Simulation summary

- ZnInGaTe4 [I-4], calculated at 300 K: r2SCAN+rVV10 cubic forces at classical thermal displacements percent of harmonic 19, four phonon percent of heat carrying phonons scattering 9, tunnelling percent of conductivity 1
- Mn3Pt [P-4m2], at 600 K: DFT (r2SCAN) cubic forces at classical thermal displacements percent of harmonic 23, four phonon percent of heat carrying phonons scattering 11, tunnelling percent of conductivity 7
- CuSeO4 [Pnma], calculated at 300 K: DFT (r2SCAN) cubic forces at classical thermal displacements percent of harmonic 17, four phonon percent of heat carrying phonons scattering 18, tunnelling percent of conductivity 14
- Ag4GeP10 [R3m], calculated at 300 K: DFT (r2SCAN) cubic forces at classical thermal displacements percent of harmonic 17, four phonon percent of heat carrying phonons scattering 12, tunnelling percent of conductivity 8